Calculated properties

Crystal; Symmetry; System; Theory; Remark; Result
the Si adatom on Ni-terminated δ-Ni2Si(100); -; ideal cut, lowest-energy termination; PBEsol + transition-state theory with r2SCAN vibrations; the same calculation in r2SCAN missed its lab check on pure metals' adatoms; "log10 of the defect diffusivity perpendicular to [010] in cm²/s at 300 °C -8.6; log10(δD_s / cm³ s⁻¹) at 100 °C across [010], stoichiometric crystal -27.6; log10(δD_s / cm³ s⁻¹) at 300 °C across [010], stoichiometric crystal -21.3; log10(δD_s / cm³ s⁻¹) at 400 °C across [010], stoichiometric crystal -19.5"
Ni3Si; Pm-3m; Ni_Si-V_Si pair; RPBE + transition-state theory with r2SCAN vibrations; "the same calculation in r2SCAN missed its lab check on diffusion in compounds; uses lower magnetic states in which it wasn't relaxed"; log10(D_defect / cm² s⁻¹) at 300 °C -15.9
Zr4Al3; P6/mmm; Zr on Al's site paired with one Al vacancy; PBEsol + transition-state theory with r2SCAN vibrations; the same calculation in r2SCAN missed its lab check on diffusion in compounds; log10 of the defect diffusivity in the basal plane in cm²/s at 300 °C -19.2
the Al adatom on Al-terminated C2/m CuAl(110); -; ideal cut, lowest-energy termination, cell with β = 125°; RPBE + transition-state theory with r2SCAN vibrations; "the same calculation in r2SCAN missed its lab check on pure metals' adatoms; this ideal face wouldn't be stable in equilibrium; the path runs obliquely to this direction"; log10 of the defect diffusivity along [1-10] in cm²/s at 300 °C -6.4